Computed values

Within DFT-PBEsol, ZnCdS2 in P-4m2, #115 is found to have an average high-frequency dielectric constant of 6.283 and a mean long-wavelength refractive index of 2.507.

Within DFT-HSE06, In3Al3GaSbAs6 in Cm, #8 is found to have an orientationally averaged effective hole mass (harmonic average) of 0.312 m_0 and a ΔE_mix vs. Cm In3Ga4SbAs6 and Cm In3Al4SbAs6 of -2.747 meV per atom.

Within MACE-MPA-0 (machine-learned potential), Zr5Li in P4/mmm, #123 is found to have a C44 of 36.87 GPa, a polycrystalline Poisson's ratio ν (Hill average) of 0.317, a polycrystalline longitudinal sound velocity of 3.792 km s⁻¹, a transverse wave speed c_T in a polycrystalline solid of 1.962 km s⁻¹ and a θ_D from elastic constants of 232.0 K.

Within DFT-PBEsol, NaCoF6 in R-3, #148 (remark: doubtful: two programs disagree under PBEsol) is found to have a largest local spin magnetic moment μ_spin of 1.316 Bohr magnetons.